DFT results

Compound	Symmetry	lab value	Functional	Remark	Result
Ra2Cr2OSe2F2	I4/mmm	-	hybrid DFT (HSE06)	-	calculated band gap 1.52 eV
rhombohedral CrCl3	R-3	CrCl3 (hexagonal): density = 2.87 g/cm³ (298 K)	r2SCAN+U+rVV10	-	shear modulus 14.3 GPa; Young's modulus 35.6 GPa; Poisson ratio 0.25; density 2.96 g/cm³; hydrostatic bulk modulus 20.3 GPa; universal anisotropy index 3.6
GaIn₂	C2/m, no. 12	-	DFT (r2SCAN)	-	electrons per atom (filled shells, In 5s) 1.2; band centre from the Fermi level (filled shells, In 5s) -4.76 eV; electrons per atom (filled shells, In 5p) 1.7; band centre from the Fermi level (filled shells, In 5p) -3.68 eV; electrons per atom (filled shells, Ga 4s) 1.4; band centre from the Fermi level (filled shells, Ga 4s) -4.97 eV
CGa₂OSc₆	Fm-3m, no. 225	-	DFT (r2SCAN)	-	mean Bader basin volume (Sc) 12.0 Å³; mean Bader basin volume (Ga) 34.9 Å³; mean Bader basin volume (C) 16.5 Å³; mean Bader basin volume (O) 12.2 Å³
Na2LaCeSe4	P2/m	-	r2SCAN+rVV10 shifted to the HSE06 gap	-	onset of direct absorption at 1 per μm 2.93 eV; calculated onset above band gap 0.07 eV; onset of direct absorption at 10 per μm 4.78 eV; direct absorption at 589 nm 0.00 per μm; efficiency of an ideal solar cell 0.5 μm thick by direct absorption 3.3 %
Pt2Ge	P4/nmm	-	DFT (r2SCAN)	-	mean Bader charge (Pt) -0.38 e; mean Bader charge (Ge) 0.77 e
Cl₈KNpSr₂	Pmmm, no. 47	-	r2SCAN+rVV10 shifted to the HSE06 gap	-	refractive index at long wavelengths 1.70; electronic permittivity 2.87; refractive index at 589 nm 1.72; birefringence at long wavelengths 0.014; birefringence at 589 nm 0.016; Abbe number 49
AgPtSc₂	P4/mmm, no. 123	-	DFT (r2SCAN)	-	wavelength (dip in reflectance) 460 nm; reflectance (dip in reflectance) 23 %
Na3Cr2MoO6	C2/m	-	r2SCAN+U shifted to the HSE06 gap	-	refractive index at 589 nm (perpendicular to the ab plane) 1.94; refractive index at 589 nm (along b) 2.14; refractive index at 589 nm (along a) 2.14
Au₄Pd₃Zn	C2/m, no. 12	-	DFT (r2SCAN)	-	colour CIELAB (L*) 84; colour CIELAB (a*) 0.00; colour CIELAB (b*) 7; colour CIELAB (C*) 7
CsPdScCl6	P312	-	r2SCAN+rVV10	-	calculated band gap 1.45 eV
Ca₃Mn₂O₆	I4/mmm, no. 139	-	DFT (r2SCAN)	-	Neel temperature 191 K; mean field temperature 422 K; Curie Weiss temperature -450 K; magnon bandwidth 59 meV; fastest magnon speed 18 km/s
CoGa3	Cmcm	-	DFT (r2SCAN)	-	shear modulus 54.6 GPa; Young's modulus 141 GPa; Poisson ratio 0.29; density 7.81 g/cm³; hydrostatic bulk modulus 108 GPa; universal anisotropy index 1.7
Al₂Ni₃	Fdd2, no. 43	-	DFT (r2SCAN)	-	nearest neighbours (Ni–Al) 2.39 Å
Ca₂CoO₆Ti	P2₁/c, no. 14	-	r2SCAN+U shifted to the HSE06 gap	-	refractive index at long wavelengths 2.59; electronic permittivity 6.71; refractive index at 589 nm 2.97; birefringence at long wavelengths 0.025; birefringence at 589 nm 0.060; onset of direct absorption at 1 per μm 2.55 eV
AmCl₆Fr₂Na	Fm-3m, no. 225	-	r2SCAN+rVV10	-	other spins edge below the valence band top 1.64 eV; other spins edge above the conduction band bottom 2.57 eV
C₁₁H₈Cl₂N₂OS	P-1, no. 2	-	hybrid DFT (HSE06)	-	calculated band gap 4.47 eV
Ge₃VY	P6₃/mmc, no. 194	-	DFT (r2SCAN)	metallic, and in good metals electrons carry most of the heat	bulk over shear modulus 1.73; longitudinal sound speed 5.18 km/s; transverse sound speed 2.96 km/s; mean sound speed 3.29 km/s; Debye temperature 370 K; minimum lattice thermal conductivity 0.88 W/(m K)
CrMnTa₂	Fm-3m, no. 225	-	DFT (r2SCAN)	-	nearest neighbours (Ta–Cr) 2.66 Å; nearest neighbours (Ta–Mn) 2.66 Å
CdHfK₂S₄	P2/m, no. 10	-	r2SCAN shifted to the HSE06 gap	-	calculated onset above band gap 0.19 eV; onset of direct absorption at 10 per μm 3.29 eV; direct absorption at 589 nm 0.89 per μm; efficiency of an ideal solar cell 0.5 μm thick by direct absorption 12.5 %
Ca₃MnN₃	Cmcm, no. 63	-	DFT (r2SCAN)	-	electron mass (along c) 0.73 m_e; electron mass (along a) 1.0 m_e; electron mass (along b) 3.4 m_e
CaSiZn	Pnma, no. 62	-	DFT (r2SCAN)	-	mean Bader charge (Ca) 1.35 e; mean Bader charge (Zn) -0.11 e; mean Bader charge (Si) -1.24 e
Ge₂Hf₂IrRh	Pmc2₁, no. 26	-	DFT (r2SCAN)	-	mean interband ε2 from 800 to 2500 nm 20
Ba₈P₂Pt	C2/m, no. 12	-	DFT (r2SCAN)	-	mean Bader charge (Ba) 0.74 e; mean Bader charge (Pt) -1.93 e; mean Bader charge (P) -2.00 e
Ca₃PbSe₄	Cmmm, no. 65	-	r2SCAN+rVV10	-	volume 26.8 Å³ per atom
Sr2SeF2	I4/mmm	-	DFT (r2SCAN)	-	hole mass (in the ab plane) 0.61 m_e
GePb₄S₅	I4, no. 79	-	r2SCAN shifted to the HSE06 gap + SOC	-	refractive index at 589 nm (across c) 4.56; refractive index at 589 nm (along c) 4.24
Pd₉Ti₂Zn	P4/mmm, no. 123	-	DFT (r2SCAN)	-	mean Bader charge (Ti) 1.59 e; mean Bader charge (Pd) -0.41 e; mean Bader charge (Zn) 0.52 e
Na4Y3BiS8	R-3m	-	r2SCAN shifted to the HSE06 gap + SOC	-	onset of direct absorption at 1 per μm 3.22 eV; calculated onset above band gap 0.30 eV; onset of direct absorption at 10 per μm 3.22 eV; direct absorption at 589 nm 0.00 per μm; efficiency of an ideal solar cell 0.5 μm thick by direct absorption 2.4 %
FeO₆OsSr	P312, no. 149	-	r2SCAN+U	-	nearest neighbours (Os–O) 1.88 Å; nearest neighbours (Fe–O) 2.00 Å; nearest neighbours (Sr–O) 2.54 Å
Cs5AsSe4Cl2	Amm2	-	r2SCAN+rVV10	-	electron mass (along b) 0.87 m_e; electron mass (along c) 1.2 m_e
F₅SbZn	P2₁/c, no. 14	-	DFT (r2SCAN)	-	electron density of states mass 0.83 m_e; effective density of conduction states at 300 K 1.9e+19 per cm³; distance to the next conduction band 0.72 eV; hole mass 3.1 m_e; hole density of states mass 4.0 m_e; effective density of valence states at 300 K 2e+20 per cm³